formula	symmetry	case	expt.	theory	remark	result
B4AsSb3	P-4m2	-	-	LDA	-	computed band gap 0.73 eV
BaSnZr2O6	Pmm2	+1% biaxial strain in the (001) plane, other dimensions held	-	PBE0@PBE	-	computed smallest direct gap 4.819 eV
MgCdZnO3	P3m1, #156	-	-	PBEsol	doubtful: the gap is so narrow that the bands may be crossed or inverted	computed smallest direct gap 0.081 eV
Ca2V3Ag2O10	I4/mmm, #139	-	-	PBE+U	-	volume 11.8 Å³/atom
PbBrI	P3m1, #156	-	-	rev-vdW-DF2	-	volume 38.7 Å³/atom
MgCdNi4O8	I-4m2, #119	-	-	PET-OMat-S (machine-learned potential)	-	volume 10.9 Å³/atom
CoFe	Cmmm, #65	under uniaxial strain of +1% in the [001] direction, other dimensions fixed	unstrained CoFe (Pm-3m): ordered moment 2.9 μB (for Fe, ordered alloy, neutron diffraction and magnetometer)	SCAN	-	density of states within about 0.2 eV of the Fermi level 0.482 states/eV per atom; mean Fermi velocity 5.727 10⁵ m/s; spin polarisation near the Fermi level -43.40 %; largest spin moment on one atom 2.790 μB; energy relative to the unstrained cell 0.659 meV/atom; uniaxial stress, positive in tension 3.703 GPa
GeSiN2O	Cm	-	-	PBE	without LO-TO splitting	highest zone-center phonon frequency 957 cm-1
AgIn2Sn2	Fmm2, #42	at 2 GPa	-	PBEsol	-	volume 23.2 Å³/atom
InAlO3	R32, #155	-	-	MACE-MPA-0 (machine-learned potential)	without LO-TO splitting	highest zone-center phonon frequency 655 cm-1
sc As	-	-	As (rhombohedral, R-3m): Debye temperature 285 K (mean value)	LDA	-	elastic constant C44 26.37 GPa; Poisson's ratio (Hill average) 0.302; longitudinal speed of sound in a polycrystal 4.830 km/s; transverse speed of sound in a polycrystal 2.570 km/s; elastic Debye temperature 319.6 K
Pt2AgCu5	Cmmm, #65	(010)-plane biaxial strain: -1.5%	-	LDA	doubtful	density of states within about 0.2 eV of the Fermi level 0.378 states/eV per atom
TlAlH4	I4/mcm, #140	-	-	PBE	-	formation energy 0.13 eV/atom
NaAgCl2	P4/mmm, #123	(110)-plane biaxial strain: +1.6%	-	PBEsol	-	volume 21.2 Å³/atom
Ta4Nb2N3	Cm, #8	(001)-plane biaxial strain: -1%	-	PET-OMat-S (machine-learned potential)	-	energy relative to the unstrained cell 3.312 meV/atom; mean in-plane stress, positive in tension -3.944 GPa
FeCoNi2	Pmm2, #25	(100)-plane biaxial strain: +1.2%	-	PBEsol	-	volume 10.7 Å³/atom